Computed values

| Formula | Case | Functional | Remark | Molecular adsorption energy (negative if bound) [eV] |
|---|---|---|---|---|
| bare a-HfO<sub>2</sub> | tetrakis(dimethylamido)hafnium adsorbed on a full inhibitor layer of (dimethylamino)trimethylsilane (bound by SiMe3(NMe2) → SiC3H9* + C2H6N*; 0.8 per nm²), 1.19 nm² supercell | r2SCAN+rVV10 | not checked against measurements; one patch of a glass that a learned potential made | -2.08 |
| bare Ru(0001) slab | tetrakis(dimethylamido)hafnium adsorbed on a full inhibitor layer of butylsilane (bound by SiH3(nBu) → SiC4H10* + H2; 6.3 per nm²), 1.57 nm² supercell | optB88-vdW//r2SCAN+rVV10 | not checked against measurements; the reference layer relaxed to a lower form | -0.87 |
| amorphous SiO<sub>2</sub> film surface with an areal OH density of 4.1/nm² | Co(CO)3(NO) adsorbed on a full inhibitor layer of (dimethylamino)trimethylsilane (bound by SiMe3(NMe2) + H* → SiC3H9* + C2H7N; 2.8 per nm²), less one molecule per cell,, 1.45 nm² supercell | rev-vdW-DF2//r2SCAN+rVV10 | not checked against measurements; one patch of a glass that a learned potential made; the slab has a lower form | -0.45 |
| bare W(110) | bis(diethylamino)silane adsorbed on a full inhibitor layer of butanethiol (bound by BuSH → C4H9S* + ½ H2; 6.1 per nm²), 1.48 nm² cell | optB88-vdW//r2SCAN+rVV10 | not checked against measurements | -0.66 |
| TiN (100), bare | H2 adsorbed on a full inhibitor layer of acetic acid (bound by AcOH → C2H3O2* + ½ H2; 5.6 per nm²), 1.78 nm² supercell | r2SCAN+rVV10 | this method missed its lab check on layers' densities and losses | -0.11 |